DFT results

Task: estimate the rev-vdW-DF2//r2SCAN+rVV10 result for a full inhibitor layer of 3-hexyne (bound by hexyne + H* → C6H11*) on a-SiO₂ slab with 4.1 surface OH per nm² (1.45 nm² slab cell, inhibitor loading 3.4 molecules/nm²) (remark: r2SCAN+rVV10 missed its lab check on layers' densities and losses; one patch of a glass that a learned potential made; the layer with a gap isn't in its best packing; the slab has a lower form; this layer may not form).
Answer: reaction energy of putting back the most weakly held molecule -1.44 eV

Q: What does HSE06-D3(BJ)//r2SCAN+rVV10 give for a full inhibitor layer of butylphosphonic acid (bound by BuPO3H2 → PC4H10O3* + H*) on wurtzite-structure (B4) CoO(0001) with 5.7 bridging OH per nm², standing in for the native oxide of cobalt (1.40 nm² slab cell, inhibitor loading 2.8 molecules/nm²) (remark: r2SCAN+rVV10 missed its lab check on layers' densities and losses; some protons have moved; the layer with a gap isn't in its best packing)?
A: The reaction energy of putting back the most weakly held molecule is -2.75 eV.

Task: estimate the RPBE//r2SCAN+rVV10 result for a full inhibitor layer of butyltrihydroxysilane (bound by Si(nBu)(OH)3 → SiC4H11O3* + ½ H2) on clean (110) facet of Mo (1.54 nm² slab cell, inhibitor loading 5.2 molecules/nm²) (remark: r2SCAN+rVV10 missed its lab check on layers' densities and losses; its electronic state is in doubt; other bonds change too).
Answer: reaction energy of putting back the most weakly held molecule 1.98 eV